clean MgO(100), surface Mg atom (bonded to 5 O, and to F of the adsorbate; level with the adsorbate-free surface's top heavy atom; one of 4 alike) beside intact adsorbed SiF4, coverage 0.71 per nm² / PBEsol ΔSCF on r2SCAN+rVV10 geometries (remark: its lab check passed, but had no case like this) / ΔBE(Mg 2p3/2) vs. the substrate peak 0.95 eV
gas-phase conversion of ZnCl2 to Zn(OOH)Cl via protonolysis by H2O2 with release of HCl / collision-limit rate theory on PW6B95-D3(BJ)//ωB97X-D3(BJ) (remark: the same calculation in ωB97M-V missed its lab check on rates; no saddle was found, and the real rate may be far lower) / log10 of an upper limit on the rate constant (cm³ molecule⁻¹ s⁻¹) at 100 °C in the high-pressure limit -21.5 / log10 of an upper limit on the rate constant (cm³ molecule⁻¹ s⁻¹) at 200 °C in the high-pressure limit -18.8 / log10 of an upper limit on the rate constant (cm³ molecule⁻¹ s⁻¹) at 300 °C in the high-pressure limit -17.0 / log10 of an upper limit on the rate constant (cm³ molecule⁻¹ s⁻¹) at 400 °C in the high-pressure limit -15.7
gallium monophosphide (GaP), As atom occupying a P lattice site, neutral / r²SCAN / radial distance R of the 4 nearest Ga atoms from As 2.43 Å / force constant k of the As–Ga stretch (4 nearest Ga atoms) 6.6 eV/Å²
amorphous SiO2 with 4.1 OH per nm², etch step (*O)2Si(OH)2 + H2O(g) + H2O(g) → (*O)Si(OH)3 + *OH + H2O(g) (H2O breaking the Si-O back bond, with a second H2O as the proton's relay), at a site where one Si atom starts bonded to O at 1.60, O at 1.63, O at 1.64, O at 1.64 Å, 1.45 nm² cell / r2SCAN+rVV10 (remark: not checked against measurements; one patch of a glass that a learned potential made; one site of one small amorphous model; the surface is metastable, as it has a lower form) / E_ads of both molecules together before reaction (negative if bound) -1.32 eV
clean TiN(100), reaction ZnEt2 → C4H9Zn* + H* (by C-H scission, on the surface's metal atoms; ZnEt2 = diethylzinc), 1.16 nm² cell, gas at 10 Pa / transition-state theory on optB88-vdW//r2SCAN+rVV10 (remark: r2SCAN+rVV10 missed its lab check on sticking probabilities) / Arrhenius activation energy Ea with the adsorbed state as initial state, T = 250 °C 1.60 eV / decadic logarithm of the rate coefficient in s⁻¹ for reaction out of the adsorbed state at 250 °C -2.8 / common logarithm of the rate coefficient for the reverse process (per second) at 250 °C 5.4 / base-10 logarithm of the reactive sticking coefficient, 250 °C -10.9
amorphous Na2Si2O5, reaction Na-O + H2O → Na-OH + H-O of one molecule with one Na-O bond, mean over 3 typical bonds / PBE0-D3(BJ) on r2SCAN+rVV10 geometries (remark: the same calculation in r2SCAN+rVV10 missed its lab check on reaction energies; a learned potential made the glass; the search is unsure in glasses with a metal; many such bonds gave no path; at some sites the attacked bond doesn't fully break) / ΔEr with respect to the isolated gas molecule and the empty glass host (exothermic if < 0) 0.37 eV
bare Ru(0001), ordered monolayer of the alcohol C12H26O (R-OH → RO* + ½ H2, R = dodecyl), 3.97 molecules per nm², 1 per cell / r2SCAN+rVV10 on rev-vdW-DF2 geometries (remark: this kind of calculation missed its lab check; such changes were mostly too negative) / work function change upon coating -2.02 eV
gaseous ZnMe(NCO), name: (isocyanato)(methyl)zinc / ωB97M-V//ωB97X-D3(BJ) / N 2p contribution to the hole orbital after ionisation without geometry relaxation 58 % / O 2p contribution to the hole orbital after ionisation without geometry relaxation 37 % / RMS radius of the orbital vacated by vertical ionization 1.5 Å